First-principles data

Formula & Space group & Method & Result \\
\hline
Sr2ScTaO6 & P21/c & G0W0 from r²SCAN (with r²SCAN's spin-orbit coupling added) & calculated G0W0+SOC direct band gap 5.77 eV; smallest vertical gap minus band gap by single-shot GW including spin-orbit effects 0.03 eV \\
monoclinic Pb$_{3}$GeO$_{5}$ & P2$_{1}$, No. 4 & HSE06 hybrid DFT & calculated direct band gap 3.34 eV \\
cubic Ti$_{4}$CN$_{3}$ & Pm$\bar{3}$m, No. 221 & r²SCAN with the coupling to phonons & Sommerfeld constant γ from r2SCAN 10.71 mJ/(mol K²) \\
trigonal Ag$_{2}$GaAlO$_{4}$ & P$\bar{3}$m1, No. 164 & r2SCAN meta-GGA & volume per atom 11.5 Å³/atom \\
Sr6YAl(BO3)6 & R-3 & HSE06 hybrid DFT & calculated VBM–CBM gap 6.74 eV \\
orthorhombic NaBa$_{3}$Ti$_{5}$Ta$_{3}$O$_{21}$ & Cmc2$_{1}$, No. 36 & DFT-LDA & volume per atom 12.3 Å³/atom \\
trigonal Cu$_{2}$GaAlO$_{4}$ & P$\bar{3}$m1, No. 164 & r2SCAN meta-GGA & electronic dielectric permittivity ε$_{el}$ (r2SCAN meta-GGA) 5.36 \\
BaZn2As2 & Pnma & HSE06, with r²SCAN's spin-orbit correction & calculated photodiode band gap 0.63 eV \\